First-principles data

ordered Hf0.75Ti0.25N (space group Pmm2), -1.5% uniaxial deformation along [001] by vdW-DF (remark: doubtful) => average DOS within approximately ±0.2 eV of the Fermi level 0.293 states/eV per atom
Sn2Ni3Sb2 (space group Cm), (001)-plane biaxial strain: +2% by DFT (PBE) => average DOS within approximately ±0.2 eV of the Fermi level 0.434 states/eV per atom
Sn8AuPd (space group C222) by WC (remark: doubtful) => average DOS within approximately ±0.2 eV of the Fermi level 0.414 states/eV per atom
Al3NiRu (space group I4mm), (110)-plane biaxial strain: +1% by DFT (PBE) => average DOS within approximately ±0.2 eV of the Fermi level 0.317 states/eV per atom, E_strained − E_unstrained 2.489 meV per atom, mean in-plane stress (negative in compression) 2.982 GPa
caesium silver iron chloride (space group P4/mmm) by DFT (PBEsol) (remark: doubtful) => average DOS within approximately ±0.2 eV of the Fermi level 0.312 states/eV per atom, spin polarisation in the vicinity of the Fermi level -61.51 %
LaB5P (space group P4mm) by r2SCAN meta-GGA => average DOS within approximately ±0.2 eV of the Fermi level 0.266 states/eV per atom
Mg4AuAs3 (space group P-6m2) by r2SCAN meta-GGA => average DOS within approximately ±0.2 eV of the Fermi level 0.279 states/eV per atom
NbTiN2 (space group P4/mmm) by LDA (VWN) => average DOS within approximately ±0.2 eV of the Fermi level 0.432 states/eV per atom, average Fermi velocity 8.379 10⁵ m/s
Nb2TaZrN4 (space group P3m1) by LAK => average DOS within approximately ±0.2 eV of the Fermi level 0.250 states/eV per atom
β′-ZnCu by DFT (PBEsol) => average DOS within approximately ±0.2 eV of the Fermi level 0.244 states/eV per atom, average Fermi velocity 12.94 10⁵ m/s, polarization-averaged intraband plasma energy 9.769 eV, product of resistivity and electron mean free path, averaged over directions 7.040 10⁻¹⁶ Ω m²
elemental silver, 6 GPa by r2SCAN meta-GGA => average DOS within approximately ±0.2 eV of the Fermi level 0.248 states/eV per atom, average Fermi velocity 14.98 10⁵ m/s
AgGaSSe (space group Amm2) by PBE+D3(BJ) => average DOS within approximately ±0.2 eV of the Fermi level 0.212 states/eV per atom, average Fermi velocity 8.728 10⁵ m/s
Al2Ni2CoTi (space group P3m1) by DFT (PBE) => average DOS within approximately ±0.2 eV of the Fermi level 0.800 states/eV per atom
TaSSe (space group P3m1) by PBE+D3(BJ) => average DOS within approximately ±0.2 eV of the Fermi level 0.493 states/eV per atom, average Fermi velocity 5.357 10⁵ m/s
Al2CaC2 (space group P2/m) by WC => average DOS within approximately ±0.2 eV of the Fermi level 0.271 states/eV per atom, GH 56.10 GPa, isotropic Young's modulus in the Voigt–Reuss–Hill (VRH) scheme 141.8 GPa, Voigt-Reuss-Hill Poisson ratio ν_VRH 0.264, longitudinal acoustic velocity (polycrystalline average) 8.066 km s⁻¹, polycrystalline transverse sound velocity 4.567 km s⁻¹
Ni3PdCo2Fe2 (space group Pmm2) by DFT (PBE) => average DOS within approximately ±0.2 eV of the Fermi level 0.724 states/eV per atom, spin polarisation in the vicinity of the Fermi level -56.89 %, maximum local spin moment 2.940 μ_B